Cs2AuSb in Cmcm | PBEsol+D3(BJ) | reciprocal of the direction-averaged inverse hole effective mass 1.101 m0
zinc hexafluorotitanate in Fm3̄m | GLLB-SC (remark: doubtful) | reciprocal of the direction-averaged inverse hole effective mass 1.058 m0
Ca₂Pd₂TeSeO₁₂ in C2 | LDA (remark: doubtful) | reciprocal of the direction-averaged inverse hole effective mass 5.076 m0
CF-type monocalcium aluminate, under 4 GPa | r2SCAN | reciprocal of the direction-averaged inverse hole effective mass 1.371 m0
AgAuS in Ima2, P1 order with 50% unlike pairs | r2SCAN+D3(BJ) | reciprocal of the direction-averaged inverse hole effective mass 0.297 m0
C₂₈H₂₄N₂O₄Se₄ in P1̄ | r2SCAN+rVV10 (remark: doubtful) | reciprocal of the direction-averaged inverse hole effective mass 4.641 m0
C₁₈H₈N₄O₂ in C2/m, under 1.5 GPa | rVV10 | reciprocal of the direction-averaged inverse hole effective mass 1.726 m0
FeN₃O₃Br in P6₃mc, under 3 GPa | rVV10 (remark: doubtful) | reciprocal of the direction-averaged inverse hole effective mass 2.288 m0